First-principles data

Within DFT-r2SCAN, LuYO₂(O₂) (space group Cm) is found to have a shear elastic modulus of 69 GPa and an elastic modulus (E) of 181 GPa.